compound; space group; system; functional; result
La5Ni3Ga2Si3BrF; R3m; -; r2SCAN+rVV10; calculated electronic band gap 0.00 eV
TiCdAl2As4; No. 82; (102) surface; r²SCAN; specific surface energy 0.79 J/m²